DFT results

crystal & space group & case & theory & remark & result \\
\hline
wurtzite aluminium nitride & P63mc & (Sc_Al + Be_Al) complex, charge 0, spin 1/2, about C1 symmetry, nucleus: N with 3 Al at 1.88 to 1.89 Å, with the most spin & HSE06 & - & isotropic hyperfine parameter A_iso of ¹⁴N 22.8 MHz; ¹⁴N anisotropic hyperfine constant b (A∥ = a + 2b) 35.6 MHz; e²Qq/h (¹⁴N) 5.68 MHz; asymmetry parameter η 0.01; Voronoi spin population of the atom 0.771 electrons; site-projected net spin of s character (PAW sphere) 0.018 electrons \\
wurtzite gallium(III) nitride & - & (Li_Ga + Ca_Ga) complex, charge -2, spin 1/2, about Cs symmetry, nucleus: N with 4 Ga at 1.93 to 1.97 Å, 2.91 Å from the atom with the most spin, mean of 2 alike & r²SCAN on HSE06 geometries & in a test radical the isotropic part was over 25% off the all-electron value & isotropic hyperfine parameter A_iso of ¹⁴N 3.80 MHz; ¹⁴N anisotropic hyperfine constant b (A∥ = a + 2b) 2.01 MHz \\
BN & F-43m & S on N's site next to a vacancy of B, charge +1, spin 1/2, about Cs symmetry, nucleus: N with 3 B at 1.53 to 1.55 Å, with the most spin, mean of 2 alike & PBEsol on HSE06 geometries & may be spin-contaminated & isotropic hyperfine parameter A_iso of ¹⁴N 24.1 MHz; ¹⁴N anisotropic hyperfine constant b (A∥ = a + 2b) 21.5 MHz; e²Qq/h (¹⁴N) 1.85 MHz; Voronoi spin population of the atom 0.397 electrons \\
β-trisilicon tetranitride & - & Pd_Si, charge -2, spin 1, about Cs symmetry, nucleus: N with 3 Si at 1.74 to 1.76 Å, 3.0 Å from the atom with the most spin & DD-PBE0 on HSE06 geometries & - & isotropic hyperfine parameter A_iso of ¹⁴N 2.46 MHz; ¹⁴N anisotropic hyperfine constant b (A∥ = a + 2b) 0.88 MHz; e²Qq/h (¹⁴N) -2.32 MHz; Voronoi spin population of the atom 0.033 electrons \\